First-principles data

Ru(EtCp)2 adsorbed on bare NiSi(010), in the setting Pnma, whose b is the shortest axis, not dissociated, surface concentration 0.44E14 cm-2 by rev-vdW-DF2 (remark: not checked against measurements; partly dissociated, with a bond stretched by over 18%; the thin slab distorts; the surface is metastable, as it has a lower form) → adsorption energy (negative if bound) -2.33 eV
the reaction SiH4* → SiH3* + H* on Ru/Si-terminated CsCl-type RuSi(110) precovered with 16.5 Ru per nm², 0.97 nm² cell by RPBE//rev-vdW-DF2 (remark: the program warned about an electronic state; no saddle, as the path falls straight to the products; a reactant or product has no intact minimum; further bonds break past the saddle) → proposed-path E_max relative to infinitely separated product adsorbates 0.22 eV, top of the proposed energy profile, with the gas-phase reactant as the zero of energy -1.98 eV
ZrSi₂ [Cmcm], Li(Zr) center, rich limits from the elemental reference phases or the onset of spontaneous vacancy formation, neglecting secondary compound phases by PBEsol on r2SCAN geometries (remark: not checked against measurements) → dissolution energy of Li from bulk Li (Zr-rich) 2.50 eV, dissolution energy of Li from bulk Li (Si-rich) 0.22 eV
pristine monoclinic HfO₂(1̄11), C atom (bonded to H, 2 C and Co; one of 5 alike) of intact adsorbed CoCp(CO)2, coverage = 0.76/nm2 by r2SCAN ΔSCF on r2SCAN+rVV10 geometries (remark: its lab check passed, but had no case like this) → C 1s BE (vs. E_vac of the adsorbate-free surface, one-point calibration to experiment) 289.74 eV
Si₂N₂O [Cmc2₁], Mn(Si) center, charge 0, spin 3/2, about C1 symmetry, nucleus: Si with 1 O at 1.62 Å and 3 N at 1.72 to 1.73 Å, 2.97 Å from the atom with the most spin by PBEsol on HSE06 geometries → net unpaired spin inside the atomic Voronoi polyhedron 0.011 electrons
interstitial H in amorphous In-Zn oxide (In:Zn = 1:2) by HISS + transition-state theory with r2SCAN prefactors (remark: a learned potential made the glass; the activation energy is too high, to judge by measurements) → standard deviation over samples of the activation energy of the defect's diffusivity at charge +1, 100 to 400 °C 0.15 eV
MoS₂ (2H polytype, P63/mmc) containing 7.7×10²⁰ I atoms per cm³ on 2.08% of its S lattice sites, layered bulk crystal, periodically repeated neutral dopants, lattice parameters fixed at the undoped r2SCAN+rVV10 values by r2SCAN+rVV10 (remark: not checked against measurements) → mean Δa/a0 (free cell) 0.439 %, c-axis strain εc for an unconstrained cell 0.956 %, in-plane lattice strain (⊥ c) on relaxing the cell 0.180 %, linear lattice strain per unit dopant concentration 5.71 Å^3, calculated energy gap change attributable purely to doping-induced lattice strain 0.048 eV
initially bare ZrN(100), after adsorbing 4.8 I per nm², removal of one surface atom as ZrI(g), 0.84 nm² cell by r2SCAN+rVV10 (remark: not checked against measurements; an upper bound) → lowest removal energy found among the sites, with any ligands supplied by the surface 8.47 eV
cyclo-CH(O)CHCHCHCH_ads at the Rh(100) surface by rev-vdW-DF2 (remark: this method missed its lab check) → formation energy w.r.t. H₂O(g) + CH₄(g) + H₂(g) 4.19 eV
gaseous MnBr3, name: manganese tribromide by binary-encounter-Bethe (BEB) theory on Hartree-Fock orbitals with an ωB97M-V threshold (remark: not checked against measurements; its ionization threshold is unsure) → electron-impact TICS at 12 eV 0.327 Å², electron-impact TICS at 15 eV 2.56 Å²
bilayer of WSiGeN4 (N-Ge-N-W-N-Si-N from the bottom) on WSi2N4 in AbBcBbA AcCbCcA stacking, stacking notation starts at the bottom, capitals mark anions, common in-plane lattice imposed on the layers by optB86b-vdW (remark: not checked against measurements) → relative energy with respect to AbBcBbA BaAcAaB stacking 75.47 meV per unit cell, d_int (distance between the layers' facing atomic planes) 3.408 angstrom, potential step ΔV (upper minus lower vacuum) 529.9 mV
a-In–Ga–Zn–O with cation ratio In:Ga:Zn = 1:2:1, O atom (bonded to 2 Ga and 1 Zn; 3.09 Å from the defect) at interstitial H (charge -1; as H on metal; nearest metals Zn at 1.6 Å, Ga at 1.9 Å, Ga at 3.0 Å, Ga at 3.1 Å and Ga at 3.2 Å) by r2SCAN meta-GGA (remark: not checked against measurements; a learned potential made the glass; usually not the lowest form at this charge; without the cell's charged background, about 0.2 eV higher per unit of positive charge; with the core hole its sign may differ) → O 1s binding energy shift without final-state effects, relative to the O average in the defect-free film -0.12 eV, ΔEB(O 1s, initial state) with respect to the same site in the defect-free cell 0.05 eV
bare TiN(100), surface Ti atom (bonded to H and 5 N; 0.1 Å above the adsorbate-free surface's top heavy atom) beside reacted HI (split into I (on Ti) and H (on Ti)), coverage 0.86 per nm² by r2SCAN ΔSCF on r2SCAN+rVV10 geometries (remark: its lab check passed, but had no case like this; its calibration, in a metal, may not carry over; other products may be lower) → Ti 2p3/2 BE (vs. EF, one-point calibration to experiment) 455.01 eV
hydrolysis of the Si–Ge bond in the SiGe cluster model SiH₂(GeH₃)-GeH₃ by H2O in aqueous solution, direct path (no adduct), 1 extra explicit water, pure water by LC-ωPBE-D3(BJ)/SMD//B3LYP-D4 (remark: this method missed its lab check) → G(reactant complex) − G(separated reactants) at 25 °C 21.2 kJ mol⁻¹, transition-state free energy relative to infinitely separated reactants at 25 °C (Si–O bond forms as Si–Ge bond breaks, with H transfer) 158.5 kJ mol⁻¹, Gibbs energy ΔG of the post-reactive complex relative to the reactants at infinite separation (25 °C) -26.8 kJ mol⁻¹
CuCl (110) surface, reaction Cu* + Cl* + 2 NH3(g) → Cu vacancy + CuCl(NH3)2(g) at a top Cu atom (originally bonded to 3 Cl), 1.60 nm² surface cell by HSE06-D3(BJ)//r2SCAN+rVV10 (remark: not checked against measurements; the whole slab distorted, so it may not be the real surface) → ΔE_rxn per atom removed (overall reaction) 0.86 eV
Si(100)-(2×1):F with one F per dimer Si atom, recoil ejection of Si from the surface, out-of-plane outward kick to Si, recoil energy 13.61 eV, surface bonds 4 Si-Si, 2.71 Å below the highest atom, 1.18 nm² cell, T 0 K, one MD run by r2SCAN molecular dynamics → m(Si) within the atomic spheres at t = 55.36 fs 0.27 μB, m(Si) within the atomic spheres at t = 67.39 fs 0.32 μB, m(Si) within the atomic spheres at t = 78.66 fs 0.36 μB, m(Si) within the atomic spheres at t = 93.81 fs 0.49 μB, m(Si) within the atomic spheres at t = 110.54 fs 0.53 μB